First-principles data

formula; space group; experiment; theory; result
Cu3Ru; Pm-3m; -; DFT-PBEsol; "volumetric mass density 10.08 g/cc; ⟨d_NN⟩ 2.571 angstrom; lattice parameter a 3.635 angstrom; average bond length from Cu to its 12 closest atoms 2.571 angstrom; average bond length from Ru to its 12 closest atoms 2.571 angstrom"
Pb3Ge8Si3; #8; -; DFT-PBE; "volumetric mass density 5.774 g/cc; ⟨d_NN⟩ 2.517 angstrom; lattice parameter a 13.96 angstrom; unit-cell parameter b 4.157 angstrom; c lattice constant 12.84 angstrom; lattice parameter β (conventional cell) 96.33 °"
B1 vanadium monocarbide; -; density = 5.77 g/cm³ (specific gravity); DFT-PBEsol; "volumetric mass density 5.939 g/cc; ⟨d_NN⟩ 2.065 angstrom; average bond length from V to its 6 closest atoms 2.065 angstrom"
Ti4AlSi4Ge3; #5; -; DFT-r2SCAN; "volumetric mass density 5.069 g/cc; ⟨d_NN⟩ 2.575 angstrom; lattice parameter a 8.699 angstrom; unit-cell parameter b 8.422 angstrom; c lattice constant 4.907 angstrom; lattice parameter β (conventional cell) 90.29 °"
LaYSc2O6; #146; -; DFT-PBEsol; "volumetric mass density 4.817 g/cc; ⟨d_NN⟩ 2.135 angstrom; lattice parameter a 5.775 angstrom; c lattice constant 14.81 angstrom; average bond length from Y to its 6 closest atoms 2.287 angstrom; average bond length from La to its 6 closest atoms 2.401 angstrom"
ZrTa2Si9C12; #157; -; DFT-PBEsol; "volumetric mass density 5.121 g/cc; ⟨d_NN⟩ 1.922 angstrom; lattice parameter a 5.478 angstrom; c lattice constant 10.61 angstrom; average bond length from Ta to its 4 closest atoms 2.056 angstrom; average bond length from Zr to its 4 closest atoms 2.146 angstrom"
NaIn3; #225; -; DFT-PBE; "volumetric mass density 5.670 g/cc; ⟨d_NN⟩ 3.269 angstrom; lattice parameter a 7.550 angstrom; average bond length from Na to its 8 closest atoms 3.269 angstrom; average bond length from In to its 8 closest atoms 3.269 angstrom"
Ca2CrWO8; #119; -; DFT-PBE; "volumetric mass density 4.123 g/cc; ⟨d_NN⟩ 1.841 angstrom; lattice parameter a 7.403 angstrom; c lattice constant 6.526 angstrom; average bond length from Cr to its 4 closest atoms 1.659 angstrom; average bond length from W to its 4 closest atoms 1.797 angstrom"
ZrV3; Fm-3m; -; DFT-PBE; "volumetric mass density 6.489 g/cc; ⟨d_NN⟩ 2.727 angstrom; lattice parameter a 6.298 angstrom; average bond length from V to its 8 closest atoms 2.727 angstrom; average bond length from Zr to its 8 closest atoms 2.727 angstrom"
α-cristobalite germania; #92; "a = 4.99, c = 7.06 Å (α-cristobalite type); GeO2 (amorphous): density = 3600 kg/m³, or 3.6 g/cm³"; DFT-PBE; "volumetric mass density 3.670 g/cc; ⟨d_NN⟩ 1.766 angstrom; lattice parameter a 5.094 angstrom; c lattice constant 7.299 angstrom; average bond length from Ge to its 4 closest atoms 1.768 angstrom"
Hf4Zr4SiCN6; #10; -; DFT-PBE; "volumetric mass density 9.673 g/cc; ⟨d_NN⟩ 2.293 angstrom; lattice parameter a 5.763 angstrom; unit-cell parameter b 3.288 angstrom; c lattice constant 11.07 angstrom; lattice parameter β (conventional cell) 100.2 °"
Cu3NbSe3S; #160; -; DFT-PBE; "volumetric mass density 5.020 g/cc; ⟨d_NN⟩ 2.380 angstrom; lattice parameter a 7.955 angstrom; c lattice constant 10.01 angstrom; average bond length from S to its 4 closest atoms 2.336 angstrom; average bond length from Se to its 4 closest atoms 2.478 angstrom"